{"formula": "InGaBAl3N6", "sg": "Cm", "xc": "DFT-LDA", "remark": "doubtful: it includes the strain energy of another functional's geometry", "energy of mixing ΔE_mix (reference states: InGa2Al3N6 and InB2Al3N6, both in space group P1) [meV per atom]": 57.85}